{"compound": "Ru replacing Al at the coincidence heterointerface of Al₃Sc(111) and the Ti-terminated (111) face of TiN", "system": "one solute atom per 0.87 nm², matched at 1:4 surface cells, rotated by 0°, TiN strained by -3.4% and -3.4%", "method": "RPBE", "remark": "not checked against measurements; an idealized interface, with no sites tried inside the TiN", "minimum segregation energy over all sites, relative to a substitutional site in bulk Al₃Sc (negative if bound) [eV]": 0.30}
{"compound": "substitutional Mn on the Sc sublattice at the L12 Al₃Sc Σ11[11̄0](113) STGB", "system": "one solute atom per 1.11 nm²", "method": "DFT (r2SCAN)", "remark": "not checked against measurements", "minimum segregation energy over all sites, relative to a substitutional site in bulk Al₃Sc (negative if bound) [eV]": -0.65}